DFT-PBEsol run on CoNiO4 (space group P2/m), sheet, 1 layer finished: D(E) averaged from about 0.2 eV below to about 0.2 eV above EF = 0.455 states/eV per atom, spin polarization near EF = -91.46 %, maximum local spin moment = 0.765 Bohr magnetons
DFT (r2SCAN) run on FeTi (space group Pm-3m), neutral Fe vacancy, 32-atom cell finished: D(E) averaged from about 0.4 eV below to about 0.4 eV above EF = 0.286 states/eV per atom